r2SCAN+rVV10 predicts that the 119Sn Mössbauer spectrum of CsSnTaS₅ (space group P-1, no. 2) has an isomer shift against CaSnO3 or SnO2 (Sn) of 1.38 mm/s, a quadrupole splitting (Sn) of -0.96 mm/s, a field gradient Vzz (Sn) of 11.5 ×10²¹ V/m² and a field gradient's asymmetry (Sn) of 0.23.

r²SCAN gives the 119Sn Mössbauer spectrum of MgSnN2 (space group I-42d) an isomer shift against CaSnO3 or SnO2 (Sn) of 0.93 mm/s, a quadrupole splitting (Sn) of 0.12 mm/s, a field gradient Vzz (Sn) of -1.44 ×10²¹ V/m² and a field gradient's asymmetry (Sn) of 0.00.

r²SCAN gives the 119Sn Mössbauer spectrum of RhSnSbO₆ (space group P4₂nm, no. 102) an isomer shift against CaSnO3 or SnO2 (Sn) of 0.13 mm/s, a quadrupole splitting (Sn) of -0.51 mm/s, a field gradient Vzz (Sn) of 5.36 ×10²¹ V/m² and a field gradient's asymmetry (Sn) of 0.95.

r²SCAN gives the 119Sn Mössbauer spectrum of ScMgSn (space group P6₃/mmc, no. 194) an isomer shift against CaSnO3 or SnO2 (Sn) of 1.72 mm/s, a quadrupole splitting (Sn) of -0.24 mm/s, a field gradient Vzz (Sn) of 2.85 ×10²¹ V/m² and a field gradient's asymmetry (Sn) of 0.00.

r2SCAN+rVV10 predicts that the 119Sn Mössbauer spectrum of RbSn₂Br₅ (space group I4/mcm, no. 140) has an isomer shift against CaSnO3 or SnO2 (Sn) of 3.95 mm/s, a quadrupole splitting (Sn) of -1.13 mm/s, a field gradient Vzz (Sn) of 12.7 ×10²¹ V/m² and a field gradient's asymmetry (Sn) of 0.66.

r²SCAN predicts that the 119Sn Mössbauer spectrum of Mg₂AgSn (space group P4/mmm, no. 123) has an isomer shift against CaSnO3 or SnO2 (Sn) of 2.53 mm/s, a quadrupole splitting (Sn) of 0.37 mm/s, a field gradient Vzz (Sn) of -4.49 ×10²¹ V/m² and a field gradient's asymmetry (Sn) of 0.00.

r²SCAN gives the 119Sn Mössbauer spectrum of Ca₂Au₆Sn₃ (space group P-62m, no. 189) an isomer shift against CaSnO3 or SnO2 (Sn) of 1.78 mm/s and a quadrupole splitting (Sn) of 0.08 mm/s.

r²SCAN predicts that the 119Sn Mössbauer spectrum of ordered PdSn₀.₅Ge₀.₅ (space group P2₁/c, no. 14) has an isomer shift against CaSnO3 or SnO2 (Sn) of 1.99 mm/s, a quadrupole splitting (Sn) of -0.68 mm/s, a field gradient Vzz (Sn) of 7.50 ×10²¹ V/m² and a field gradient's asymmetry (Sn) of 0.78.

r²SCAN gives the 119Sn Mössbauer spectrum of Zn₂Ga₂Sn (space group I4/mmm, no. 139) an isomer shift against CaSnO3 or SnO2 (Sn) of 2.97 mm/s, a quadrupole splitting (Sn) of -0.53 mm/s, a field gradient Vzz (Sn) of 6.35 ×10²¹ V/m² and a field gradient's asymmetry (Sn) of 0.00.

r2SCAN+rVV10 gives the 119Sn Mössbauer spectrum of LiAcSnSe₃ (space group P2₁/m, no. 11) an isomer shift against CaSnO3 or SnO2 (Sn) of 3.87 mm/s, a quadrupole splitting (Sn) of 0.68 mm/s, a field gradient Vzz (Sn) of -8.19 ×10²¹ V/m² and a field gradient's asymmetry (Sn) of 0.07.

r²SCAN gives the 119Sn Mössbauer spectrum of AgSnIrS₃ (space group Cmcm, no. 63) an isomer shift against CaSnO3 or SnO2 (Sn) of 2.20 mm/s, a quadrupole splitting (Sn) of 1.71 mm/s, a field gradient Vzz (Sn) of -20.5 ×10²¹ V/m² and a field gradient's asymmetry (Sn) of 0.17.

r²SCAN gives the 119Sn Mössbauer spectrum of CdSnP₁₄ (space group Pnma, no. 62) an isomer shift against CaSnO3 or SnO2 (Sn) of 3.26 mm/s, a quadrupole splitting (Sn) of 1.65 mm/s, a field gradient Vzz (Sn) of -19.8 ×10²¹ V/m² and a field gradient's asymmetry (Sn) of 0.05.